Relaxed structures from a DFT study of RuCp2 adsorbed on chlorinated α-Al2O3(0001), with 5.1 terminal Cl and 5.1 bridging OH per nm²

They can include metastable forms and reference structures, such as a clean host or a free molecule. Learned potentials proposed many of the starting structures, and made any amorphous part.

A slab (Al56C10Cl14H24O84Ru), relaxed in r2SCAN+rVV10 with the first 49 atoms held:
189
Lattice="12.5758 0 0 -6.2879 10.891 0 0 0 33" pbc="T T F"
Cl 7.958 1.451 5
Cl 3.473 2.996 5
Cl -1.035 4.543 5
Cl 7.07 6.114 5
Cl 2.557 7.667 5
Cl -1.926 9.218 5
Cl 6.163 10.778 5.001
H 1.761 1.189 6.833
H 9.84 2.751 6.829
H 5.354 4.301 6.833
H 0.86 5.86 6.831
H -3.632 7.416 6.831
H 4.453 8.972 6.831
H -0.038 10.528 6.832
Al 7.937 1.525 7.087
Al 3.446 3.079 7.087
Al -1.046 4.635 7.087
Al 7.04 6.192 7.087
Al 2.547 7.748 7.087
Al -1.944 9.303 7.087
Al 6.141 10.86 7.087
O 1.212 1.088 7.631
O 9.296 2.645 7.631
O 4.805 4.2 7.631
O 0.312 5.756 7.629
O -4.177 7.312 7.631
O 3.905 8.868 7.629
O -0.585 10.424 7.63
O 10.987 0.624 7.8
O 3.785 1.535 7.829
O 6.496 2.179 7.801
O -0.706 3.09 7.828
O 2.005 3.735 7.8
O 7.378 4.646 7.828
O -2.487 5.291 7.801
O 2.886 6.202 7.827
O 5.598 6.847 7.8
O -1.605 7.758 7.828
O 1.106 8.403 7.801
O 6.479 9.314 7.828
O -3.385 9.959 7.801
O 1.988 10.87 7.827
Al 5.338 1.126 8.641
Al 0.847 2.682 8.64
Al 8.931 4.238 8.641
Al 4.44 5.794 8.639
Al -0.051 7.349 8.64
Al -4.543 8.906 8.641
Al 3.542 10.462 8.64
Al 2.735 0.52 8.987
Al 10.819 2.077 8.986
Al 6.328 3.632 8.986
Al 1.836 5.188 8.986
Al -2.655 6.744 8.986
Al 5.429 8.3 8.986
Al 0.938 9.855 8.986
O 4.308 0.078 9.88
O 6.746 0.546 9.913
O 9.61 0.965 9.924
O -0.184 1.634 9.88
O 2.255 2.102 9.912
O 5.118 2.52 9.923
O 7.901 3.19 9.88
O 10.34 3.658 9.913
O 0.627 4.076 9.923
O 3.41 4.746 9.878
O 5.848 5.213 9.912
O 8.712 5.632 9.923
O -1.082 6.302 9.88
O 1.356 6.769 9.912
O 4.22 7.188 9.921
O 7.003 7.858 9.879
O -3.135 8.325 9.913
O -0.271 8.743 9.924
O 2.511 9.414 9.879
O 4.95 9.882 9.912
O -4.762 10.299 9.924
Al 12.562 0.003 10.737
Al 8.071 1.559 10.737
Al 3.579 3.115 10.735
Al -0.911 4.671 10.737
Al 7.173 6.227 10.735
Al 2.681 7.783 10.735
Al -1.81 9.338 10.738
Al 5.408 1.029 11.245
Al 0.916 2.585 11.245
Al 9.001 4.141 11.245
Al 4.509 5.697 11.243
Al 0.018 7.253 11.245
Al -4.473 8.809 11.245
Al 3.611 10.366 11.245
O 8.36 0.068 12.059
O 11.224 0.488 12.071
O 1.087 0.954 12.104
O 3.868 1.623 12.057
O 6.733 2.043 12.069
O 9.172 2.51 12.105
O -0.623 3.179 12.06
O 2.241 3.599 12.068
O 4.68 4.066 12.101
O 7.462 4.735 12.058
O -2.25 5.155 12.071
O 0.189 5.622 12.103
O 2.97 6.292 12.055
O 5.835 6.711 12.066
O 8.274 7.178 12.103
O -1.521 7.847 12.06
O 1.343 8.268 12.069
O 3.782 8.735 12.1
O 6.564 9.404 12.058
O -3.148 9.822 12.071
O -0.709 10.29 12.104
Al 2.66 0.512 13.001
Al 10.744 2.068 13.003
Al 6.252 3.623 12.999
Al 1.762 5.179 13
Al -2.73 6.736 13.002
Al 5.354 8.293 12.998
Al 0.863 9.848 13.003
Al 8.141 1.462 13.338
Al 3.649 3.018 13.334
Al -0.843 4.575 13.337
Al 7.242 6.131 13.334
Al 2.75 7.688 13.332
Al -1.741 9.243 13.338
Al -6.231 10.799 13.338
O 4.302 7.275 14.148
O 6.982 0.412 14.183
O 9.693 1.049 14.158
O 2.492 1.967 14.181
O 5.2 2.606 14.151
O -2 3.524 14.185
O 0.709 4.161 14.155
O 6.085 5.079 14.178
O 8.793 5.718 14.155
O 1.594 6.635 14.18
O -2.899 8.192 14.185
O -0.189 8.828 14.156
O 5.187 9.747 14.181
O -4.679 10.384 14.157
O 3.28 4.61 14.349
O -0.307 1.499 14.363
O 7.774 3.054 14.358
O -1.207 6.167 14.36
O 6.874 7.721 14.353
O 2.384 9.278 14.356
O -2.106 10.835 14.358
Al 5.541 1.066 14.901
Al 1.053 2.621 14.9
Al 9.132 4.175 14.899
Al 4.64 5.731 14.887
Al 0.154 7.286 14.899
Al -4.343 8.84 14.899
Al 3.745 10.395 14.901
H 11.723 1.389 15.161
H 7.23 2.943 15.158
H 2.743 4.503 15.154
H -1.752 6.058 15.159
H 6.331 7.612 15.154
H 1.846 9.165 15.159
H -2.652 10.729 15.157
Cl 5.533 1.172 16.986
Cl 1.07 2.718 16.988
Cl 9.115 4.258 16.988
Cl 4.62 5.815 16.971
Cl 0.163 7.37 16.987
Cl -4.376 8.903 16.988
Cl 3.739 10.455 16.989
H 6.462 4.041 18.678
H 3.823 3.531 18.926
H 5.853 7.606 19.149
H 3.209 7.112 19.366
C 5.939 3.837 19.599
C 4.541 3.57 19.731
C 5.322 7.383 20.061
C 3.922 7.12 20.176
C 6.524 3.782 20.902
Ru 5.035 5.372 20.855
C 4.263 3.351 21.115
H 7.566 3.934 21.136
C 5.894 7.306 21.368
H 3.297 3.121 21.538
C 3.63 6.883 21.554
H 6.933 7.461 21.614
C 5.488 3.482 21.838
H 2.658 6.661 21.967
C 4.848 6.998 22.291
H 5.61 3.369 22.904
H 4.959 6.877 23.357
